At the GFN1-xTB (tight binding) level, Al₅P₄As (Imm2) shows a min. optical phonon freq. at Γ (imag. as negative) of 75.14 cm^-1.

At the GFN1-xTB (tight binding) level, Si3C2Ge (Cm) shows a min. optical phonon freq. at Γ (imag. as negative) of -731.9 cm^-1.

At the DFT-PBE level, Ta2O5 (Cmmm) (+2% biaxial strain in the (100) plane) shows a min. optical phonon freq. at Γ (imag. as negative) of -207.5 cm^-1, a mean electronic dielectric constant ε_∞ of 5.546 and a directionally averaged long-wavelength refractive index of 2.355. In the lab, unstrained Ta2O5 (phase not stated) shows an electronic permittivity of 4.84 (from refractive index squared) and a refractive index of 2.28 (at 400 nm).

At the GFN1-xTB (tight binding) level, Ga₆Al₂NAs₇ (P3m1) shows a min. optical phonon freq. at Γ (imag. as negative) of 25.58 cm^-1.

At the DFT-PBE level, 2H-silver gallium oxide (P6₃/mmc) (ε_biax = -3.6% in the (0001) plane, all other strains zero) shows a min. optical phonon freq. at Γ (imag. as negative) of 29.53 cm^-1.

According to PET-OMat-S (machine-learned potential), Fe2Co2PtNi7 (Pmm2) has a min. optical phonon freq. at Γ (imag. as negative) of 93.13 cm^-1.

At the DFT (LDA) level, a two-dimensional (2D) nanosheet of SnSeTe (same cell size and shape as MoSeTe) shows a min. optical phonon freq. at Γ (imag. as negative) of 34.66 cm^-1.

According to GFN1-xTB (tight binding), SnGe4Si7 (Cm) has a min. optical phonon freq. at Γ (imag. as negative) of 39.58 cm^-1.